DFT results

the reaction N2H4* → NH2NH* + H* on Ir(111) precovered with 1.9 acac per nm², 1.61 nm² cell, acac: acetylacetonate
functional: harmonic transition-state theory on r²SCAN+rVV10//rev-vdW-DF2
remark: the same calculation in rev-vdW-DF2 missed its lab check on clean surfaces' barriers
log10 of the forward rate constant in s⁻¹ (200 °C): 6.8
log10 of the forward rate constant in s⁻¹ (300 °C): 7.7
log10 of the forward rate constant in s⁻¹ (400 °C): 8.3
log10 of the backward rate constant in s⁻¹ (300 °C, per site at unit coverages): 6.1